1. Ru₂Cu₃Al₅ [C2/m], (100) slab, 18.2 Å thick film: r²SCAN density of states within about 0.2 eV of the Fermi level 0.408 states/eV per atom
2. C [R-3], (10-11) surface, 10.2 Å film, hydrogen-capped: GGA-PBEsol ionization potential 3.9 eV